Computed values

DFT (PBEsol) run on hexagonal Sc3CoPb3Ge2 in P-62m (remark: without LO-TO splitting) finished: maximum zone-center phonon frequency (no LO-TO splitting) = 220 cm-1
DFT (r2SCAN) run on tetragonal Ca2MgPt4Ge3 in P-4m2 finished: unit cell dimension a = 4.208 Å, unit-cell edge length c = 10.68 Å, density = 9.681 g/cm3, avg. NN distance r_NN = 2.637 Å
DFT (PBEsol) run on tetragonal ordered Hg0.6Zn0.4S in I-4m2 (remark: doubtful: the gap is so narrow that the bands may be inverted) finished: conduction-band effective mass = 0.04 m0
hybrid DFT (HSE06) run on CaGeSeO6 in P312 finished: conduction-band effective mass = 0.54 m0